When NaFe2F6 [P1] is calculated with r2SCAN+U, the net spin moment is 0.56 μB per atom.
When lead zinc tungstate [R-3] is calculated with r2SCAN, the net spin moment is 0.00 μB per atom.
When BCN [P3m1] is calculated with r2SCAN, the net spin moment is 0.00 μB per atom.
When CsCd₃AuTe₄ [C222] is calculated with r2SCAN+rVV10, the net spin moment is 0.00 μB per atom.
When sodium yttrium tetrafluoride [P-6] is calculated with r2SCAN, the net spin moment is 0.00 μB per atom.
We ran r2SCAN+rVV10 on Mg₇Fe₄O₈(OH)₁₀ [P3m1] (remark: the magnetic order is undecided) and found that its net spin moment is 0.13 μB per atom.
When Co₃NbO₆ [R3] is calculated with r2SCAN+U, the net spin moment is 0.00 μB per atom.
We ran r2SCAN on diyttrium dioxide sulfide [Amm2] and found that its net spin moment is 0.00 μB per atom.